Simulation summary

PBEsol+SOC predicts that Sc2IrCo (Fm-3m) has a density of states within about 0.2 eV of the Fermi level of 0.353 states/eV per atom, a largest spin moment on one atom of 0.496 μB and a largest orbital moment on one atom, in size of 0.015 μB. AM05 gives the W-Mo-Co compound W₂MoCo₃ (Pmm2) a density of states within about 0.2 eV of the Fermi level of 1.159 states/eV per atom. OFR2 gives LaZn2GaAl (Imm2) a density of states within about 0.2 eV of the Fermi level of 0.290 states/eV per atom. r2SCAN+SOC predicts that a (110) slab of cadmium tin telluride (CdSn₄Te₅) (I4) (t_film = 20.9 Å) has a density of states within about 0.2 eV of the Fermi level of 0.092 states/eV per atom.